Calculated properties

Formula  System  Method  Remark  Result
amorphous oxide with a metal composition of In:Ga:Zn = 3:1:2  O atom (neighbours Ga at 1.81 Å (which has 4 O), In at 2.08 Å (6 O), In at 2.24 Å (5 O); 3.18 Å from the defect) at interstitial H (charge -1; as H on metal; nearest metals In at 1.7 Å, In at 3.1 Å, In at 3.3 Å, Ga at 3.6 Å and Zn at 3.7 Å)  HSE06 on r2SCAN geometries  such values missed their lab check; a learned potential made the glass; usually not the lowest form at this charge  NQCC C_Q for ¹⁷O 3.69 MHz; asymmetry parameter η of the electric field gradient tensor 0.48
bare W(110) against amorphous Si3N4 having 4.3 NH2 and 4.3 NH sites per nm²  initial uptake of Mo(C6H6)2 after the inhibitor (dimethylamino)trimethylsilane (100 Pa; a layer with a one-molecule gap in each cell wherever it stays), precursor at 10 Pa  transition-state theory on optB88-vdW//r2SCAN+rVV10 (no better than guessing on published processes)  r2SCAN+rVV10 missed its lab check on sticking probabilities; first steps on ideal surfaces, not a film's selectivity; one patch of a glass that a learned potential made; the limits are for a further step that takes 1 s or no time; the slab has a lower form; this approach missed its lab check on selectivity; uptake on Si3N4 may be too low; uptake on W(110) may be too high  lower bound on log10 of the ratio of uptake rates, W(110) to Si3N4, at 150 °C 15.0; lower bound on log10 of the ratio of uptake rates, W(110) to Si3N4, at 250 °C 13.1; lower bound on log10 of the ratio of uptake rates, W(110) to Si3N4, at 350 °C 11.8; upper bound of log_10(r_W(110)/r_Si3N4), r = uptake rate, at 150 °C 17.5; upper bound of log_10(r_W(110)/r_Si3N4), r = uptake rate, at 250 °C 15.0; upper bound of log_10(r_W(110)/r_Si3N4), r = uptake rate, at 350 °C 13.3